Computed values

Task: estimate the DFT-r2SCAN result for SrUON2 in P4/mmm.
Answer: mass density 7.89 g/cm³, energy relative to competing phases 48 meV/atom and cohesive energy of the solid 6.01 eV per atom

Q: What does r²SCAN+rVV10 give for MgIn2SnAs4 in I-42m, tetragonal?
A: The static dielectric constant ε_0 is 13.6.

Task: estimate the r²SCAN+rVV10 result for Rb2Ge2Si2O7 in P-3m1, trigonal.
Answer: magnetization M 0.00 μB per atom

Task: estimate the DFT-r2SCAN result for Cs2Sr2(CO3)3 in I213, cubic.
Answer: mass density 4.05 g/cm³, energy relative to competing phases 2 meV/atom and cohesive energy of the solid 5.58 eV per atom